- SnCdTe2 (R-3m), at 3 GPa: DFT (LDA) average DOS within approximately ±0.2 eV of the Fermi level 0.291 states/eV per atom, average band velocity magnitude at EF 7.153 10⁵ m/s